Formula & Symmetry & Method & Result \\
\hline
GeSn3Si2N8 & Pm & PBEsol & conduction-band effective mass 0.24 m_e \\
rhombohedral K2Sn2O3 & - & LDA & E_f -1.66 eV per atom \\